Q: What does PBEsol give for a neutral C vacancy (next to 2 Hf and 4 Ta) in Ta3HfC4 in Pm-3m, No. 221 (32-atom cell, from the pure elements) (remark: doubtful: it includes the strain energy of another functional's geometry)?
A: The formation energy E_f is 1.02 eV.

Task: estimate the PBEsol result for neutral Se on the S site in Pb2SSe in Pmmm, No. 47 (under +0.75% of biaxial strain in the (100) plane ({110} on the underlying cubic axes), 32-atom cell, from the pure elements).
Answer: formation energy E_f -0.02 eV

Q: What does PBE+D4 give for neutral In on the As site in InAs in Imm2, No. 44 (under +2.25% of biaxial strain in the (110) plane, 32-atom cell, As-rich) (remark: doubtful: it includes the strain energy of another functional's geometry)?
A: The formation energy E_f is 2.01 eV.

Q: What does PBE give for neutral interstitial H in Mo2WNbS8 in P1, No. 1 (24-atom cell, from the pure elements) (remark: doubtful: it includes the strain energy of another functional's geometry)?
A: The formation energy E_f is -0.05 eV.

Task: estimate the PET-OMat-S (machine-learned potential) result for a neutral Ta vacancy in Al9NbTa2 in C2/m, No. 12 (36-atom cell, from the pure elements).
Answer: formation energy E_f 2.03 eV

Q: What does PBE give for a neutral C vacancy in Ge3C in P3m1, No. 156 (36-atom cell, Ge-rich)?
A: The formation energy E_f is -0.70 eV.

Task: estimate the PBEsol result for neutral interstitial Cu in GeSi9C2 in Pm, No. 6 (24-atom cell, from the pure elements).
Answer: formation energy E_f 1.48 eV

Task: estimate the PET-MAD-S 1.6 (machine-learned potential) result for a neutral Si vacancy (site 1 of 3) in TaSiC2 in P3m1, No. 156 (36-atom cell, from the pure elements).
Answer: formation energy E_f 3.75 eV

Q: What does PBEsol give for a neutral O interstitial in AlNbO4 in I-4m2 (30-atom cell, from the pure elements)?
A: The formation energy E_f is 1.07 eV.

Q: What does PET-OMAD-S (machine-learned potential) give for neutral Te on the Zn site in ZnMgTe2 in P3m1, No. 156 (36-atom cell, from the pure elements)?
A: The formation energy E_f is 2.38 eV.

Task: estimate the PBEsol result for a neutral Al vacancy in GaAlN2 in P-4m2, No. 115 (32-atom cell, from the pure elements) (remark: doubtful: the cell, or its vacuum, may be too small for this result).
Answer: formation energy E_f 8.46 eV

Q: What does PBEsol+D3 give for neutral Al on the In site in In3AlP4 in P-43m, No. 215 (32-atom cell, from the pure elements) (remark: doubtful: it includes the strain energy of another functional's geometry)?
A: The formation energy E_f is -0.65 eV.

Task: estimate the PBE result for a neutral Cu vacancy in CuNaSe in P4/nmm, No. 129 (24-atom cell, from the pure elements) (remark: doubtful: it includes the strain energy of another functional's geometry).
Answer: formation energy E_f -0.21 eV

Q: What does MACE-MPA-0 (machine-learned potential) give for neutral Ge on the Mg site in MgGeO3 in C2/m, No. 12 (30-atom cell, from the pure elements)?
A: The formation energy E_f is 4.76 eV.

Q: What does RPBE give for a neutral Mo vacancy in MoW2Si6 in C222, No. 21 (36-atom cell, from the pure elements) (remark: doubtful: it includes the strain energy of another functional's geometry)?
A: The formation energy E_f is 2.39 eV.

Q: What does PET-MAD-S 1.6 (machine-learned potential) give for a neutral P vacancy (next to 3 Al and 3 In) in AlIn2P3 in P-3m1, No. 164 (24-atom cell, from the pure elements)?
A: The formation energy E_f is 0.19 eV.